Calculations on an iron dopant on a molybdenum site ($\mathrm{Fe_{Mo}}$) (next to 3 S and 3 Se) in MoSSe in #156 (1 in every 12 substituted) with TASK (remark: doubtful: the moment doesn't fit the electron count, so bands are partly filled on this k-mesh) yield a net spin magnetic moment per cell of 2.125 μB and a largest local magnetic moment (spin contribution) of 2.841 μB. With HISS, we obtain for the neutral indium vacancy ($\mathrm{V_{In}}$) (site 1 of 6) in In$_6$AlAs$_4$Sb$_3$ in #160 (42-atom host supercell) (remark: doubtful) a net spin magnetic moment per cell of 0.500 μB and a largest local magnetic moment (spin contribution) of 0.356 μB.